First-principles data

formula & case & theory & remark & min. Ru-Ru bond distance [Å] & upper end of the Ru–Ru bond-length range [Å] & Ru–O bond length to the adsorbate [Å] \\
\hline
clean Ru(0001) & surface Ru atom (bonded to 9 Ru, and to O of the adsorbate; 0.1 Å above the adsorbate-free surface's top heavy atom) beside intact adsorbed Hf(MeCp)2Me(OMe), coverage 0.63 per nm² & r2SCAN+rVV10 & partly dissociated, with a bond stretched by over 18%; at best metastable, as a reacted form is lower & 2.60 & 2.89 & 2.17 \\